First-principles data

Within HSE06 hybrid DFT, H in an interstitial position complexed with H in an interstitial position in c-BN (charge +1, spin 1/2, about C3v symmetry, nucleus: B with 4 N at 1.51 to 1.61 Å and 1 H at 1.57 Å, 1.57 Å from the atom with the most spin, mean of 3 alike) (remark: this charge is never the stable one; in a test radical the isotropic part was over 25% off the all-electron value) is found to have a smallest-magnitude principal value of the ¹¹B hyperfine tensor of 27.6 MHz, a middle ¹¹B hyperfine tensor eigenvalue (ordered by magnitude) of 27.8 MHz, a boron-11 HFC principal value (largest in magnitude) of 31.6 MHz and a core spin-polarisation contribution to the ¹¹B Fermi contact term of 2.57 MHz.